DFT results

With GAM, we obtain for P substituting for Sb (6-fold site) in YPd6Sb4 [P-6m2] (1 in 12) an energy of substitution of 0.4 eV.
With r²SCAN, we obtain for substitutional In on the Sn site in Pb8Sn2S5Se5 [P-1] (sublattice concentration 1/4) an energy of substitution of 0.1 eV.
Calculations on Ag substituting for Mg (site 2 of 2) in Mg2Zn5S7 [R3m] (1 in 6) with r²SCAN yield an energy of substitution of 4.1 eV.
With DFT-LDA, we obtain for Sb substituting for Si in Zr3GeSi [C2/m] (1 in 6) (remark: doubtful: it includes the strain energy of another functional's geometry) an energy of substitution of 0.9 eV.
With TM, we obtain for substitutional Cd on the In site in ordered In0.25Al0.75P [R3m] (sublattice concentration 1/4) (remark: doubtful: it includes the strain energy of another functional's geometry) an energy of substitution of 1.0 eV.
With r²SCAN, we obtain for substitutional Ti on the vanadium site (site 2 of 4) in CaV4O10 [Pm] (sublattice concentration 1/8) an energy of substitution of -1.3 eV.
With rev-vdW-DF2, we obtain for substitutional Nb on the Si site in Ti3C2Si [P63/mmc] (sublattice concentration 1/8) (remark: doubtful: it includes the strain energy of another functional's geometry) an energy of substitution of 2.1 eV.
With HSE, we obtain for substitutional P on the Te site (site 1 of 7) in ordered CdSe0.125Te0.875 [P3m1] (sublattice concentration 1/21) an energy of substitution of 2.1 eV.
With HSE, we obtain for substitutional Be on the Al site in MnAl [Pm-3m] (sublattice concentration 1/16) an energy of substitution of 0.4 eV.
With GGA-PBEsol, we obtain for substitutional As on the Se site in ordered MgSe0.25Te0.75 [R3m] (sublattice concentration 1/4) an energy of substitution of 2.7 eV.
Calculations on substitutional Cu on the Zn site (site 2 of 2) in Cd2ZnTe3 [P1] (sublattice concentration 1/4) with HSE (remark: doubtful: it includes the strain energy of another functional's geometry) yield an energy of substitution of 1.5 eV.
Calculations on substitutional Zn on the Bi site (site 3 of 4) in Bi4Ta2O11 [P-1] (sublattice concentration 1/8) with GGA-PBEsol yield an energy of substitution of 1.5 eV.
Calculations on substitutional P on the N site (site 4 of 5) in HfZr6C2N5 [Imm2] (sublattice concentration 1/10) with MS-PBEl (remark: doubtful: it includes the strain energy of another functional's geometry) yield an energy of substitution of 2.5 eV.
With mBEEF, we obtain for substitutional Ge on the As site (next to 3 Al and 1 In) in In2Al2AsSb3 [Cm] (sublattice concentration 1/6) (remark: doubtful: it includes the strain energy of another functional's geometry) an energy of substitution of 1.0 eV.
Calculations on substitutional Hg on the Al site (site 2 of 2) in D022 NbAl3 (sublattice concentration 1/27) with rMS-RPBEl (remark: doubtful: it includes the strain energy of another functional's geometry) yield an energy of substitution of 0.9 eV.
Calculations on substitutional C on the S site (6-fold site) in Bi3TeS2 [P-3m1] (sublattice concentration 1/12) with r²SCAN+D3(BJ) (remark: doubtful) yield an energy of substitution of 5.1 eV.
Calculations on substitutional As on the Se site (2-fold site) in Ga5P3Se3 [Pm] (sublattice concentration 1/9) with MACE-MPA-0 (machine-learned potential) yield an energy of substitution of 1.2 eV.
With GGA-PBEsol, we obtain for substitutional Rb on the Sr site (site 2 of 3) in Sr3Mn2FeO9 [P3m1] (sublattice concentration 1/9) an energy of substitution of 4.6 eV.
Calculations on substitutional Ba on the Ca site in SrCaPd4Sn2 [P-6m2] (sublattice concentration 1/4) with PET-OMAD-S (machine-learned potential) yield an energy of substitution of 0.7 eV.
Calculations on substitutional Pt on the Rh site in ScRh2Si2 [I4/mmm] (sublattice concentration 1/10) with GGA-PBEsol yield an energy of substitution of 0.2 eV.
Calculations on substitutional Ti on the Nb site (site 3 of 3) in Ta7Nb5 [Cmmm] (sublattice concentration 1/10) with r²SCAN+SOC (remark: doubtful: it includes the strain energy of another functional's geometry) yield an energy of substitution of 0.2 eV.
With GGA-PBEsol, we obtain for Mn substituting for Ir in Ti3IrO [Cmcm] (1 in 6) an energy of substitution of 1.2 eV.
With r²SCAN, we obtain for Ga substituting for B in AlB2-type MgB2 [P6/mmm] (1 in 48) an energy of substitution of 2.1 eV.
With HSE, we obtain for Ge substituting for Pb in a sheet of PbFAt (1 in 8) (remark: doubtful: it includes the strain energy of another functional's geometry) an energy of substitution of 1.5 eV.
With HSE, we obtain for substitutional Zr on the Sc site (4-fold site) in Sc5AgSe8 [I-4m2] (sublattice concentration 1/10) (remark: doubtful: it includes the strain energy of another functional's geometry) an energy of substitution of 2.1 eV.
With GGA-PBEsol, we obtain for I substituting for Se (next to 4 Hg) in Hg3Zn5S5Se3 [P3m1] (1 in 9) an energy of substitution of 0.5 eV.
With r²SCAN, we obtain for substitutional W on the Zr site in ZrAgZn2 [P4/mmm] (sublattice concentration 1/8) an energy of substitution of 1.5 eV.
Calculations on substitutional Zr on the Hf site (site 1 of 3) in HfTaC2 [P3m1] (sublattice concentration 1/9) with PET-OMat-S (machine-learned potential) yield an energy of substitution of 0.2 eV.
With r²SCAN+D3(BJ)-ATM, we obtain for substitutional Ca on the Sc site (site 1 of 2) in cubic Sc2O3 (sublattice concentration 1/16) an energy of substitution of 4.5 eV.
With r²SCAN+D3(BJ), we obtain for substitutional Rh on the Ta site in Ta2O5 [Cmmm] (sublattice concentration 1/12) (remark: doubtful: it includes the strain energy of another functional's geometry) an energy of substitution of 9.5 eV.
With GGA-PBEsol, we obtain for substitutional Ta on the W site (12-fold site) in TiW [R3] (sublattice concentration 1/16) an energy of substitution of 0.1 eV.
With r²SCAN, we obtain for Hf substituting for Pu in PuZn2 [Fd-3m] (1 in 8) an energy of substitution of 0.4 eV.